First-principles data

We ran hybrid DFT (HSE06) on a (001)-oriented surface of Mn5Ga6 [Immm] (17.7 Å thin film) and found that its theoretical band gap is 0.0 eV.
We ran DFT (PBEsol) on a (100)-oriented surface of PtCuAl4 [C2/m] (6.7 Å thin film) and found that its density of states within about 0.2 eV of the Fermi level is 0.621 states/eV per atom.
We ran DFT (PBEsol) on In on the Zn site in Mg2IrZn2 [C2/c] (1 of 12 replaced) and found that its density of states within about 0.4 eV of the Fermi level is 0.350 states/eV per atom.
When a (100)-oriented surface of Zn6S5Se [C2] (17.2 Å thin film) is calculated with DFT (r2SCAN), the ionization potential is 6.2 eV.
When a neutral Ga-on-Mg antisite (13-fold site) in Mg6CuGa2 [P-62m] (27-atom cell) is calculated with hybrid DFT (HSE06), the density of states within about 0.4 eV of the Fermi level is 0.327 states/eV per atom.
We ran GFN1-xTB (tight binding) on Ti3Se2 [I4/mmm] and found that its density of states within about 0.4 eV of the Fermi level is 2.822 states/eV per atom.
When GaP0.75As0.25 (alloy, F-43m) is measured, the band gap is 2.12 eV (300 K, indirect, single-crystal epitaxial film, optical measurement). We ran hybrid DFT (HSE06) on S on the P site (site 5 of 6) in ordered GaP0.75As0.25 [Pm] (1 of 12 replaced) and found that its theoretical widest gap near the Fermi level is 1.366 eV and its theoretical gap between filled and empty levels is 0.000 eV.
We ran DFT (r2SCAN) on A15 V3Pt [Pm-3n] and found that its bulk modulus is 236 GPa.
When neutral Ge on the Sn site (next to 4 Ge) in ordered Sn0.25Si0.25Ge0.5 [Amm2] (32-atom simulation cell) is calculated with hybrid DFT (HSE06), the theoretical widest gap near the Fermi level is 0.442 eV and the theoretical gap between filled and empty levels is 0.442 eV.
We ran DFT (r2SCAN) on K3ScH5F [P1] and found that its volume is 18 Å³ per atom.
We ran PET-MAD-S 1.6 (machine-learned potential) on Sr3Ca4 [I4/mmm] (remark: doubtful: it relaxed to a cell whose proportions differ from the given one's by over 8%) and found that its elastic constant C44 is 16.34 GPa, its Poisson's ratio (Hill average) is 0.293, its longitudinal speed of sound in a polycrystal is 3.425 km/s, its transverse speed of sound in a polycrystal is 1.855 km/s and its elastic Debye temperature is 169.3 K.
When a (11-20)-oriented surface of Ba2TlPCl2 [P-6m2] (6.6 Å thin film) is calculated with PBE0@PBE, the theoretical band gap is 1.5 eV.
When ordered In0.6Al0.1Ga0.3P [Pm] is calculated with SevenNet-l3i5 (machine-learned potential), the volume is 24 Å³ per atom.
When RbAg2Cl3 [Immm] is calculated with MACE-MPA-0+D3(BJ) (machine-learned potential), the bulk modulus is 25 GPa.
We ran r2SCAN+D3(BJ)-ATM on neutral C on the Ge site in Sn2Si4C5Ge [P2] (48-atom supercell, elemental reference states) and found that its formation energy is -2.0 eV.
We ran DFT (PBEsol) on Ge on the Si site (next to 8 Mn and 6 Si) in Mn3Si4 [I4/mmm] (1 of 20 replaced) and found that its lattice constant a is 2.883 Å, its lattice constant c is 18.43 Å, its mean distance from the doped site to its 14 nearest neighbours is 2.624 Å and its change in volume per atom is 0.822 %.